First-principles data

compound, system, method, remark, result
clean C54-TiSi2(001), surface Ti atom (bonded to 10 Si; 2.2 Å below the surface's top heavy atom; one of 4 alike), RPBE ΔSCF on r²SCAN+rVV10 geometries, "its lab check passed, but had no case like this; the thin slab distorts; the surface is metastable, as it has a lower form", core-level Ti 2p3/2 binding-energy shift (relative to the substrate's own line) 0.01 eV
TiN(111) with a complete O monolayer at the would-be N positions and 1/3 ML of H bound to O, "Ti atom (bonded to 4 Cl, and to O of the surface) of intact adsorbed TiCl4, surface concentration Γ = 1.08 nm⁻²", PBEsol ΔSCF on r²SCAN+rVV10 geometries, "its lab check passed, but had no case like this; an idealized termination; less sure for a transition metal in a compound", core-level Ti 2p3/2 binding-energy shift (relative to the substrate's own line) 1.25 eV
bare a-InGaZnO4, "Ti atom (bonded to 4 Cl, and to 2 O of the surface) of intact adsorbed TiCl4, surface concentration Γ = 0.86 nm⁻²", HSE06 ΔSCF on r²SCAN+rVV10 geometries, "not checked against measurements; one small patch, and a learned potential made the glass; less sure, as electrons probably drifted into a level that the hole pulls down; less sure for a transition metal in a compound", core-level Ti 2p3/2 binding-energy shift (relative to Ti bonded to 4 Cl in gaseous TiCl4) -0.59 eV
amorphous SiO2 with a surface OH density of 4.1 nm⁻², "Ti atom (bonded to 4 F, and to 2 O of the surface) of intact adsorbed TiF4, surface concentration Γ = 0.69 nm⁻²", HSE06 ΔSCF on r²SCAN+rVV10 geometries, "not checked against measurements; one small patch, and a learned potential made the glass; the surface is metastable, as it has a lower form; less sure, as electrons probably drifted into a level that the hole pulls down; less sure for a transition metal in a compound", core-level Ti 2p3/2 binding-energy shift (relative to Ti bonded to 4 F in gaseous TiF4) -1.78 eV
"TiO2(001) (anatase, hydroxylated, terminal OH at 4.7 nm⁻²)", "Ti atom (in C4H13N2OTi; bonded to 2 N and O, and to 2 O of the surface) of the adsorbed product of the step O-Ti(NMe2)3* + H2O → O-Ti(NMe2)2(OH)* + HNMe2 (earlier: Ti(NMe2)4 binds at O-H and loses NMe2 as HNMe2), surface concentration Γ = 0.78 nm⁻²", r²SCAN ΔSCF on r²SCAN+rVV10 geometries, "its lab check passed, but had no case like this; the real surface's full reconstruction is left out; the product may have lower forms; less sure for a transition metal in a compound", core-level Ti 2p3/2 binding-energy shift (relative to the substrate's own line) -1.75 eV; initial-state part of the Ti 2p3/2 shift (relative to the substrate's own line) -2.04 eV; final-state (screening) part of the Ti 2p3/2 shift (relative to the substrate's own line) 0.29 eV
Si-terminated bare CoSi2(111) surface (outermost trilayer Si-Co-Si), "Ti atom (in Cl3Ti; bonded to 3 Cl, and to 4 Si and 3 Co of the surface) of reacted TiCl4 (split into Cl3Ti (on Co and Si) and Cl (on Co and Si)), surface concentration Γ = 0.91 nm⁻²", r²SCAN ΔSCF on r²SCAN+rVV10 geometries, not checked against measurements; other products may be lower; less sure for a transition metal in a compound, "core-level Ti 2p3/2 binding-energy shift (relative to Ti bonded to 4 Cl in gaseous TiCl4, after adding the adsorbate-free surface's work function) -4.88 eV; initial-state part of the Ti 2p3/2 shift (relative to Ti bonded to 4 Cl in gaseous TiCl4, after adding the adsorbate-free surface's work function) -1.13 eV; final-state (screening) part of the Ti 2p3/2 shift (relative to Ti bonded to 4 Cl in gaseous TiCl4, after adding the adsorbate-free surface's work function) -3.75 eV"